Calculated properties

| formula | symmetry | method | result |
|---|---|---|---|
| C19H14BrNO5 | P2_1, No. 4 | r2SCAN+rVV10 | nearest neighbours (C–H) 1.08 Å; nearest neighbours (C–O) 1.21 Å; nearest neighbours (O–N) 1.22 Å; nearest neighbours (C–C) 1.38 Å; nearest neighbours (C–Br) 1.90 Å |
| La9AlGe3S21 | R3, No. 146 | r2SCAN | nearest neighbours (Ge–S) 2.18 Å; nearest neighbours (Al–S) 2.46 Å; nearest neighbours (La–S) 2.81 Å |
| CaZrNi2As2 | P6_3/mmc, No. 194 | r2SCAN | nearest neighbours (Ni–As) 2.29 Å; nearest neighbours (Zr–Ni) 2.82 Å; nearest neighbours (Ca–As) 3.08 Å |
| LaCe3Ac4N8 | R-3m | r2SCAN | nearest neighbours (Ce–N) 2.56 Å; nearest neighbours (La–N) 2.63 Å; nearest neighbours (Ac–N) 2.70 Å |
| Ba2Pt4InGa3 | P-4m2, No. 115 | r2SCAN | nearest neighbours (Pt–Ga) 2.57 Å; nearest neighbours (Pt–In) 2.70 Å; nearest neighbours (Ba–Pt) 3.40 Å |
| MgInGa4 | F-43m, No. 216 | r2SCAN | nearest neighbours (Ga–Ga) 2.75 Å; nearest neighbours (In–Ga) 3.23 Å; nearest neighbours (Mg–Ga) 3.23 Å |
| La5CoIrAu2 | Cmc21 | r2SCAN | nearest neighbours (La–Co) 2.41 Å; nearest neighbours (La–Ir) 2.77 Å; nearest neighbours (La–Au) 3.10 Å |
| Ca3Sn2 | P4_32_12, No. 96 | r2SCAN | nearest neighbours (Sn–Sn) 2.96 Å; nearest neighbours (Ca–Sn) 3.21 Å |
| La2CuGa3 | Fmmm, No. 69 | r2SCAN | nearest neighbours (Cu–Ga) 2.49 Å; nearest neighbours (Ga–Ga) 2.51 Å; nearest neighbours (La–Cu) 3.23 Å; nearest neighbours (La–Ga) 3.25 Å |
| NaCu3O2 | Ibam, No. 72 | r2SCAN | nearest neighbours (Cu–O) 1.85 Å; nearest neighbours (Na–O) 2.28 Å |
| CaPdAu | Imma, No. 74 | r2SCAN | nearest neighbours (Pd–Au) 2.76 Å; nearest neighbours (Ca–Pd) 3.21 Å |
| C13H8ClF2NO | P-1, No. 2 | r2SCAN+rVV10 | nearest neighbours (H–N) 1.02 Å; nearest neighbours (C–H) 1.08 Å; nearest neighbours (C–O) 1.23 Å; nearest neighbours (C–F) 1.35 Å; nearest neighbours (C–C) 1.38 Å; nearest neighbours (C–Cl) 1.73 Å |
| Na2Ru3O8 | C2/m, No. 12 | r2SCAN | nearest neighbours (Ru–O) 1.93 Å; nearest neighbours (Na–O) 2.33 Å |
| Ba2Co(BO3)2 | C2/m, No. 12 | r2SCAN+U | nearest neighbours (B–O) 1.37 Å; nearest neighbours (Co–O) 2.00 Å; nearest neighbours (Ba–O) 2.73 Å |
| Rb3AuGe4 | Pmmn, No. 59 | r2SCAN | nearest neighbours (Ge–Ge) 2.54 Å; nearest neighbours (Au–Ge) 2.61 Å; nearest neighbours (Rb–Au) 3.43 Å |
| Rb3Am(PO4)2 | P-3m1 | r2SCAN | nearest neighbours (P–O) 1.51 Å; nearest neighbours (Am–O) 2.34 Å; nearest neighbours (Rb–O) 2.71 Å |
| YScSn2 | Pmc21 | r2SCAN | nearest neighbours (Sn–Sn) 2.94 Å; nearest neighbours (Sc–Sn) 3.00 Å; nearest neighbours (Y–Sn) 3.01 Å |
| Tl2CaIrO6 | P2_1/c, No. 14 | r2SCAN | nearest neighbours (Ir–O) 1.95 Å; nearest neighbours (Ca–O) 2.24 Å; nearest neighbours (Tl–O) 2.30 Å |
| C5H5N5 | P2_1/c, No. 14 | r2SCAN+rVV10 | nearest neighbours (C–H) 1.08 Å; nearest neighbours (C–N) 1.31 Å |
| Nb2Ni9Au | P4/mmm, No. 123 | r2SCAN | nearest neighbours (Nb–Ni) 2.49 Å; nearest neighbours (Ni–Ni) 2.54 Å; nearest neighbours (Ni–Au) 2.58 Å |
| CuCrSnTe4 | Imma, No. 74 | r2SCAN+rVV10 | nearest neighbours (Cu–Te) 2.57 Å; nearest neighbours (Cr–Te) 2.74 Å; nearest neighbours (Sn–Te) 2.92 Å |
| Sr3Pt4In7 | C2/m, No. 12 | r2SCAN | nearest neighbours (Pt–In) 2.73 Å; nearest neighbours (Sr–Pt) 3.21 Å |
| Ni5Pt6Ga | Cmmm, No. 65 | r2SCAN | nearest neighbours (Ni–Pt) 2.61 Å; nearest neighbours (Pt–Ga) 2.64 Å |
| CsSr2PuO5 | Immm, No. 71 | r2SCAN | nearest neighbours (Pu–O) 2.12 Å; nearest neighbours (Sr–O) 2.44 Å; nearest neighbours (Cs–O) 3.23 Å |